MoPt2Ni (space group P4/mmm, #123) by hybrid DFT (HSE06) (remark: doubtful: differences from other cells or methods may come from unequal k-meshes, smearings or other settings) -> lowest zone-center optical phonon frequency (negative if imaginary) 96.07 1/cm